Calculated properties

compound	system	functional	remark	result
aqueous ligand substitution [TiF₅(H₂O)]²⁻ + F⁻ → [TiF₆]³⁻ + H₂O	-	PBE0-D3(BJ)/SMD//B3LYP-D4 with 12 explicit outer waters	the same calculation in ωB97M-V/SMD missed its lab check; the method's mean absolute error on like measurements is 2.2 log units	lg K for complex formation at 25 °C -1.2
the aqueous equilibrium [Cu(H2O)4]⁺ + C3H4N2 ⇌ [Cu(C3H4N2)(H2O)2]⁺ + 2 H2O	ligand, in any protonation state: imidazole	PBE0-D3(BJ)/SMD//B3LYP-D4 with 12 explicit outer waters	the same calculation in ωB97M-V/SMD missed its lab check; the method's mean absolute error on like measurements is 2.2 log units; a structure keeps a stray imaginary mode	lg K for complex formation at 25 °C 6.2
reaction [In(C₂H₃O₂)(H₂O)₅]²⁺ + C₂H₃O₂⁻ ⇌ [In(C₂H₃O₂)₂(H₂O)₄]⁺ + H₂O in aqueous solution	ligand, in any protonation state: acetate	ωB97M-V/SMD//B3LYP-D4 with 12 explicit outer waters	this method missed its lab check; the method's mean absolute error on like measurements is 1.8 log units	lg K for complex formation at 25 °C 3.0; standard reaction Gibbs energy at 25 °C -17.0 kJ mol⁻¹
reaction [Cu(H₂O)₆]²⁺ + CHN₄⁻ ⇌ [Cu(CHN₄)(H₂O)₄]⁺ + 2 H₂O in aqueous solution	ligand, in any protonation state: tetrazolate	LC-ωPBE-D3(BJ)/SMD//B3LYP-D4 with no outer waters	the same calculation in ωB97M-V/SMD missed its lab check; the method's mean absolute error on like measurements is 8.8 log units	lg K for complex formation at 25 °C 11.7
reaction of [Mn(NH₃)₄(H₂O)₂]²⁺ with NH₃ in water to give [Mn(NH₃)₅(H₂O)]²⁺ and H₂O	-	ωB97M-V/C-PCM//B3LYP-D4 with no outer waters	the same calculation in ωB97M-V/SMD missed its lab check	lg K for complex formation at 25 °C 2.2
reaction of [Co(NH₃)₂(H₂O)₄]²⁺ with NH₃ in water to give [Co(NH₃)₃(H₂O)₃]²⁺ and H₂O	-	r²SCAN-D4/SMD//B3LYP-D4 with 12 explicit outer waters	the same calculation in ωB97M-V/SMD missed its lab check; the method's mean absolute error on like measurements is 1.9 log units	lg K for complex formation at 25 °C 2.2
aqueous equilibrium [In(H2O)6]³⁺ + C6H5O7³⁻ ⇌ [In(C6H5O7)(H2O)4] + 2 H2O	ligand, in any protonation state: citrate	r²SCAN-D4/SMD//B3LYP-D4 with 12 explicit outer waters	the same calculation in ωB97M-V/SMD missed its lab check; the method's mean absolute error on like measurements is 1.9 log units	lg K for complex formation at 25 °C 15.3
reaction [Cu(H₂O)₆]²⁺ + C₂H₄NO₂⁻ ⇌ [Cu(C₂H₄NO₂)(H₂O)₃]⁺ + 3 H₂O in aqueous solution	ligand, in any protonation state: acetohydroxamate	ωB97M-V/SMD//B3LYP-D4 with 12 explicit outer waters	this method missed its lab check; the method's mean absolute error on like measurements is 1.8 log units	lg K for complex formation at 25 °C 10.3; standard reaction Gibbs energy at 25 °C -58.8 kJ mol⁻¹
reaction [Ni(H₂O)₆]²⁺ + C₆H₄NO₂⁻ ⇌ [Ni(C₆H₄NO₂)(H₂O)₄]⁺ + 2 H₂O in aqueous solution	ligand, in any protonation state: picolinate	ωB97M-V/C-PCM//B3LYP-D4 with no outer waters	the same calculation in ωB97M-V/SMD missed its lab check	lg K for complex formation at 25 °C 18.1
displacement of H₂O from [Ru(H₂O)₆]³⁺ by C₂H₃N to form [Ru(C₂H₃N)(H₂O)₅]³⁺ in aqueous solution	ligand, in any protonation state: acetonitrile	ωB97M-V/SMD//B3LYP-D4 with no outer waters	this method missed its lab check; the method's mean absolute error on like measurements is 8.1 log units	lg K for complex formation at 25 °C 4.0; standard reaction Gibbs energy at 25 °C -22.7 kJ mol⁻¹
aqueous equilibrium [Fe(CN)5(H2O)]³⁻ + CN⁻ ⇌ [Fe(CN)6]⁴⁻ + H2O	ligand, in any protonation state: cyanide	ωB97M-V/SMD//B3LYP-D4 with no outer waters	this method missed its lab check; the method's mean absolute error on like measurements is 8.1 log units; a species may have a lower form	lg K for complex formation at 25 °C 9.0; standard reaction Gibbs energy at 25 °C -51.2 kJ mol⁻¹
reaction [Cu(H₂O)₆]²⁺ + CN⁻ ⇌ [Cu(CN)(H₂O)₄]⁺ + 2 H₂O in aqueous solution	ligand, in any protonation state: cyanide	PBE0-D3(BJ)/SMD//B3LYP-D4 with 12 explicit outer waters	the same calculation in ωB97M-V/SMD missed its lab check; the method's mean absolute error on like measurements is 2.2 log units	lg K for complex formation at 25 °C 13.2
formation of [RhCl₅(H₂O)]²⁻ from [RhCl₄(H₂O)₂]⁻ and Cl⁻ with loss of H₂O in aqueous solution	-	ωB97M-V/SMD//B3LYP-D4 with 12 explicit outer waters plus a DLPNO-CCSD(T) correction found without them	the same calculation in ωB97M-V/SMD missed its lab check; the method's mean absolute error on like measurements is 2.3 log units	lg K for complex formation at 25 °C -1.1
the aqueous equilibrium [Ru(H2O)6]³⁺ + C6H6NO6³⁻ ⇌ [Ru(C6H6NO6)(H2O)2] + 4 H2O	ligand, in any protonation state: nitrilotriacetate	ωB97M-V/C-PCM//B3LYP-D4 with no outer waters	the same calculation in ωB97M-V/SMD missed its lab check	lg K for complex formation at 25 °C 76.6
Cl⁻ coordination to the [GaCl₂(H₂O)₄]⁺ cation in water, giving neutral [GaCl₃(H₂O)] with loss of 3 H₂O	-	DLPNO-CCSD(T)/CBS//B3LYP-D4 plus ωB97M-V/SMD solvation with no outer waters	the same calculation in ωB97M-V/SMD missed its lab check; the method's mean absolute error on like measurements is 9.5 log units	lg K for complex formation at 25 °C 15.2
reaction [Al(H₂O)₆]³⁺ + SO₄²⁻ ⇌ [Al(SO₄)(H₂O)₅]⁺ + H₂O in aqueous solution	ligand, in any protonation state: sulfate	PBE0-D3(BJ)/SMD//B3LYP-D4 with 12 explicit outer waters	the same calculation in ωB97M-V/SMD missed its lab check; the method's mean absolute error on like measurements is 2.2 log units	lg K for complex formation at 25 °C 6.5